Simulation summary

GaAl5N4P2 (P3m1) was studied in LAK (remark: doubtful: it includes the strain energy of another functional's geometry), where its formation energy equals -0.91 eV per atom.
Within r2SCAN+rVV10, NbZrSnSe6 (R3) (remark: without LO-TO splitting) is found to have a highest zone-center phonon frequency of 242 cm⁻¹.